Calculated properties

With PBEsol on r2SCAN+rVV10 geometries, we obtain for a substrate-free Hf$_{0.5}$Zr$_{0.5}$O$_2$ film 6 cation layers thick, cut parallel to the (101) plane of the tetragonal P42/nmc crystal (indexed on a 3.6 × 3.6 × 5.2 Å cell, Hf and Zr in alternate planes, bare, doped with 1 Ti for Hf per 45 Å² cell, dopants in the middle layers) (remark: not checked against measurements) a ΔE$_{sol}$ (host + rutile TiO$_2$ → doped host + monoclinic HfO$_2$) of 0.134 eV per Ti and an absolute change on doping in the vacuum-level difference between the two faces of 0.02 eV.
Calculations on an unsupported 6-cation-layer (001) slab cleaved from ferroelectric o-ZrO$_2$ (Pca21) (polar axis along c, 1×2 supercell (53 Å²) with 2 OH⁻ adsorbed on the positive surface and 2 H⁺ on the negative, 1 Ti substituting for Zr in the positive surface's outermost cation layer) with LDA on r2SCAN+rVV10 geometries (remark: not checked against measurements) yield a ΔE$_{sol}$ (host + rutile TiO$_2$ → doped host + monoclinic ZrO$_2$) of -0.658 eV per Ti.
Calculations on a substrate-free HfO$_2$ film 6 cation layers thick, cut parallel to the (101) plane of the tetragonal P42/nmc crystal (indexed on a 3.6 × 3.6 × 5.2 Å cell, bare, doped with 1 Ti for Hf per 45 Å² cell, dopants in the middle layers) with PBEsol on r2SCAN+rVV10 geometries (remark: not checked against measurements) yield a ΔE$_{sol}$ (host + rutile TiO$_2$ → doped host + monoclinic HfO$_2$) of 0.163 eV per Ti and an absolute change on doping in the vacuum-level difference between the two faces of 0.01 eV.